Simulation summary

barium bismuth oxide (Ba3BiO) [No. 221] by r²SCAN+rVV10 (remark: without LO-TO splitting) => highest Γ-point phonon frequency 215 cm-1
AlB2-type TaB2 [No. 191] by PBEsol + spin-orbit coupling => Drude plasma frequency 8.9 eV, rms electron speed at EF 0.94 ×10⁶ m/s, electronic density of states N(EF) for both spin directions 0.31 per eV per atom, electron-phonon coupling parameter λep 0.89, electron-phonon coupling parameter for transport 0.85, phonon energy ħω where cumulative λtr(ω) reaches λtr/2 18 meV
Cd2Sn2Sb3As [C2], at 300 K by r²SCAN+rVV10 => κL 4.4 W/mK, isotopically pure κph 4.4 W/mK, phonon thermal conductivity for a grain size of 100 nm 2.1 W/mK, lattice contribution to the thermal diffusivity 3.6 mm²/s, isochoric heat capacity per unit volume 1.22 MJ/(m³ K), anharmonic linewidth/frequency (heat-capacity-weighted, %) 2.0
WMo3Te6Se2 [No. 187] by r²SCAN + spin-orbit coupling (remark: The undoped crystal's own electrons and holes change the coefficient by 10 μV/K or more up to 10¹⁹ per cm³ at 600 K and up to 10²⁰ at 900 K, and the second set's often at heavier doping and lower temperature too. Those values, of which some even have their sign reversed, hang on the gap, and on giving electrons and holes the same relaxation time. r2SCAN usually makes a gap too narrow) => intrinsic Seebeck coefficient at 300 K -276 μV/K, intrinsic Seebeck coefficient at 600 K -179 μV/K, intrinsic Seebeck coefficient at 900 K -141 μV/K